Simulation summary

Crystal & Space group & Case & Theory & Remark & Result \\
\hline
NbTaP2 & P3m1 & - & MACE-MPA-0 (machine-learned potential) & - & GH 81.68 GPa; Young's modulus (Voigt–Reuss–Hill average) 208.6 GPa; elastic modulus C11 279.3 GPa; elastic modulus C12 87.73 GPa; elastic modulus C13 104.2 GPa; elastic modulus C33 253.8 GPa \\
Pt7TiSi5Ge3 & Pm & +0.75% uniaxial strain along [100] & DFT (LDA) & - & density of states N(E) averaged over approximately EF ± 0.4 eV 0.401 states/eV per atom; strain energy per atom 0.399 meV per atom; axial stress under uniaxial loading (tensile positive) 1.011 GPa \\
Al2GaLuO6 & R3 & - & DFT (PBE) & - & heat of formation -2.81 eV atom⁻¹ \\
YIn2Sc2N5 & R3m & - & DFT (PBEsol) & - & electron effective mass 0.35 mₑ \\
MnCdS2 & R3m & - & DFT (PBEsol) & not the ground state & orientationally averaged effective hole mass (harmonic average) 0.231 mₑ; highest spin magnetic moment among all atomic sites 4.281 μB \\
GaMnCu2Se4 & I-4 & +0.5% uniaxial strain along [001] & DFT (PBEsol) & - & density of states N(E) averaged over approximately EF ± 0.2 eV 0.313 states/eV per atom; spin polarisation near the Fermi level 99.90 %; highest spin magnetic moment among all atomic sites 3.817 μB; strain energy per atom 0.043 meV per atom; axial stress under uniaxial loading (tensile positive) 0.188 GPa \\
Sc4AlN5 & I4/m & - & DFT (PBEsol) & - & mean atomic volume 10.7 A^3/atom \\
BiSnSbTe4 & - & two-dimensional structure & HSE06@PBE & doubtful: the step to a band edge, which was taken from another method's bands, may not hold here & calculated bandgap 0.85 eV \\